Formula	Space group	Case	Functional	Remark	Isotropic ¹⁴N hyperfine coupling a [MHz]	Axial ¹⁴N hyperfine coupling b (A∥ = a + 2b) [MHz]	Quadrupole coupling eQVzz/h of ¹⁴N [MHz]	Net spin on the atom (in its Voronoi cell) [electrons]
wurtzite AlN	P63mc	Ge on Al's site next to interstitial H, charge -1, spin 1/2, about Cs symmetry, nucleus: N with 3 Al at 1.84 Å, 2.3 Å from the atom with the most spin	DD-PBE0 on HSE06 geometries	this charge is never the stable one	73.8	7.31	0.75	0.168
GaN	-	Cd_Ga–P_N pair, charge 0, spin 1/2, about Cs symmetry, nucleus: N with 3 Ga at 1.90 to 1.92 Å and 1 Cd at 2.13 Å, 3.46 Å from the atom with the most spin, mean of 3 alike	DD-PBE0 on HSE06 geometries	-	4.12	3.83	-0.58	0.070